{"compound": "orthorhombic SbO2At", "space_group": "Cmcm", "method": "r2SCAN+D3(BJ)", "volume per atom [Å³ per atom]": 20.2}
{"compound": "Ti2SnN", "space_group": "R-3m", "method": "HISS", "density of states N(E) averaged over approximately EF ± 0.2 eV [states/eV per atom]": 0.449, "mean Fermi speed [10⁵ m/s]": 5.645}
{"compound": "MnCo5P", "space_group": "P4/mmm", "method": "DFT (PBEsol)", "remark": "without LO-TO splitting", "highest Γ-point phonon frequency [cm^-1]": 430}
{"compound": "tetragonal AlMo4", "space_group": "I4/m", "method": "r2SCAN+SOC", "density of states N(E) averaged over approximately EF ± 0.2 eV [states/eV per atom]": 0.534}